{"formula": "Ca₂AuAl₇", "sg": "P-4m2", "xc": "r2SCAN", "average volume of calcium atoms by Bader partitioning [Å³]": 14.8, "average volume of gold atoms by Bader partitioning [Å³]": 32.8, "average volume of aluminum atoms by Bader partitioning [Å³]": 20.4}
{"formula": "Sr3Rh2Pd2As4", "sg": "P-3m1", "xc": "r2SCAN", "average volume of strontium atoms by Bader partitioning [Å³]": 18.9, "average volume of rhodium atoms by Bader partitioning [Å³]": 21.5, "average volume of palladium atoms by Bader partitioning [Å³]": 23.8, "average volume of arsenic atoms by Bader partitioning [Å³]": 24.8}
{"formula": "Sc₄Rh₂Zn", "sg": "R-3m", "xc": "r2SCAN", "average volume of scandium atoms by Bader partitioning [Å³]": 12.1, "average volume of rhodium atoms by Bader partitioning [Å³]": 32.5, "average volume of zinc atoms by Bader partitioning [Å³]": 19.7}
{"formula": "La₈Ge₅Te", "sg": "I-4", "xc": "r2SCAN", "average volume of lanthanum atoms by Bader partitioning [Å³]": 25.2, "average volume of germanium atoms by Bader partitioning [Å³]": 35.7, "average volume of tellurium atoms by Bader partitioning [Å³]": 39.8}
{"formula": "C₂₄H₂₀CdN₁₀O₆", "sg": "P-1", "xc": "r2SCAN+rVV10", "average volume of cadmium atoms by Bader partitioning [Å³]": 14.6, "average volume of carbon atoms by Bader partitioning [Å³]": 9.7, "average volume of oxygen atoms by Bader partitioning [Å³]": 16.4, "average volume of nitrogen atoms by Bader partitioning [Å³]": 15.4, "average volume of hydrogen atoms by Bader partitioning [Å³]": 4.5}
{"formula": "Au₂PtAl", "sg": "P4mm", "xc": "r2SCAN", "average volume of gold atoms by Bader partitioning [Å³]": 19.2, "average volume of platinum atoms by Bader partitioning [Å³]": 20.8, "average volume of aluminum atoms by Bader partitioning [Å³]": 4.9}
{"formula": "SrGa₄O₇", "sg": "C2/c", "xc": "r2SCAN", "average volume of strontium atoms by Bader partitioning [Å³]": 17.9, "average volume of gallium atoms by Bader partitioning [Å³]": 8.9, "average volume of oxygen atoms by Bader partitioning [Å³]": 16.7}
{"formula": "Y₂ZnIn₂", "sg": "Amm2", "xc": "r2SCAN", "average volume of yttrium atoms by Bader partitioning [Å³]": 18.1, "average volume of zinc atoms by Bader partitioning [Å³]": 22.4, "average volume of indium atoms by Bader partitioning [Å³]": 30.9}
{"formula": "Y₆RhBi₂", "sg": "P-62m", "xc": "r2SCAN+rVV10", "average volume of yttrium atoms by Bader partitioning [Å³]": 20.3, "average volume of rhodium atoms by Bader partitioning [Å³]": 41.1, "average volume of bismuth atoms by Bader partitioning [Å³]": 44.2}
{"formula": "RbBaGaTe3", "sg": "Cmcm", "xc": "r2SCAN+rVV10", "average volume of rubidium atoms by Bader partitioning [Å³]": 30.3, "average volume of barium atoms by Bader partitioning [Å³]": 29.2, "average volume of gallium atoms by Bader partitioning [Å³]": 19.1, "average volume of tellurium atoms by Bader partitioning [Å³]": 53.6}
{"formula": "Li₂PaTe₃", "sg": "C2/m", "xc": "r2SCAN+rVV10", "average volume of lithium atoms by Bader partitioning [Å³]": 4.3, "average volume of protactinium atoms by Bader partitioning [Å³]": 23.0, "average volume of tellurium atoms by Bader partitioning [Å³]": 46.7}
{"formula": "ZrCrFe", "sg": "Amm2", "xc": "r2SCAN", "average volume of zirconium atoms by Bader partitioning [Å³]": 15.2, "average volume of chromium atoms by Bader partitioning [Å³]": 15.5, "average volume of iron atoms by Bader partitioning [Å³]": 16.4}
{"formula": "Sr2Pt(OH)8", "sg": "P21/c", "xc": "r2SCAN", "average volume of strontium atoms by Bader partitioning [Å³]": 16.7, "average volume of platinum atoms by Bader partitioning [Å³]": 12.7, "average volume of oxygen atoms by Bader partitioning [Å³]": 14.9, "average volume of hydrogen atoms by Bader partitioning [Å³]": 2.0}
{"formula": "Ca₂NiAl₄Si₂", "sg": "I4/mmm", "xc": "r2SCAN", "average volume of calcium atoms by Bader partitioning [Å³]": 14.4, "average volume of nickel atoms by Bader partitioning [Å³]": 31.3, "average volume of aluminum atoms by Bader partitioning [Å³]": 8.6, "average volume of silicon atoms by Bader partitioning [Å³]": 36.4}
{"formula": "Cu2Se", "sg": "P4212", "xc": "r2SCAN", "average volume of copper atoms by Bader partitioning [Å³]": 14.8, "average volume of selenium atoms by Bader partitioning [Å³]": 27.4}
{"formula": "Ca₃Al₂Ge₄", "sg": "C2/m", "xc": "r2SCAN", "average volume of calcium atoms by Bader partitioning [Å³]": 14.6, "average volume of aluminum atoms by Bader partitioning [Å³]": 10.8, "average volume of germanium atoms by Bader partitioning [Å³]": 36.0}
{"formula": "Sr6Au(CN2)2N3", "sg": "P21212", "xc": "r2SCAN", "average volume of strontium atoms by Bader partitioning [Å³]": 18.4, "average volume of gold atoms by Bader partitioning [Å³]": 29.2, "average volume of carbon atoms by Bader partitioning [Å³]": 6.3, "average volume of nitrogen atoms by Bader partitioning [Å³]": 18.8}
{"formula": "Y₂GaTe", "sg": "Cmcm", "xc": "r2SCAN+rVV10", "average volume of yttrium atoms by Bader partitioning [Å³]": 17.7, "average volume of gallium atoms by Bader partitioning [Å³]": 30.3, "average volume of tellurium atoms by Bader partitioning [Å³]": 39.1}
{"formula": "Co₂₃B₆", "sg": "Fm-3m", "xc": "r2SCAN", "average volume of cobalt atoms by Bader partitioning [Å³]": 10.2, "average volume of boron atoms by Bader partitioning [Å³]": 7.4}
{"formula": "Sr₂BiTe", "sg": "Cmcm", "xc": "r2SCAN+rVV10", "average volume of strontium atoms by Bader partitioning [Å³]": 21.3, "average volume of bismuth atoms by Bader partitioning [Å³]": 50.5, "average volume of tellurium atoms by Bader partitioning [Å³]": 53.9}
{"formula": "Ho2HgO4", "sg": "C2/m", "xc": "r2SCAN", "average volume of holmium atoms by Bader partitioning [Å³]": 13.0, "average volume of mercury atoms by Bader partitioning [Å³]": 21.8, "average volume of oxygen atoms by Bader partitioning [Å³]": 13.5}
{"formula": "Sr2Pd3Ga5", "sg": "Ibam", "xc": "r2SCAN", "average volume of strontium atoms by Bader partitioning [Å³]": 18.4, "average volume of palladium atoms by Bader partitioning [Å³]": 23.0, "average volume of gallium atoms by Bader partitioning [Å³]": 18.7}
{"formula": "Sc₃CoCu", "sg": "Fmmm", "xc": "r2SCAN", "average volume of scandium atoms by Bader partitioning [Å³]": 12.7, "average volume of cobalt atoms by Bader partitioning [Å³]": 25.6, "average volume of copper atoms by Bader partitioning [Å³]": 25.9}
{"formula": "PuWB₄", "sg": "Pbam", "xc": "r2SCAN", "average volume of plutonium atoms by Bader partitioning [Å³]": 16.9, "average volume of tungsten atoms by Bader partitioning [Å³]": 13.3, "average volume of boron atoms by Bader partitioning [Å³]": 8.5}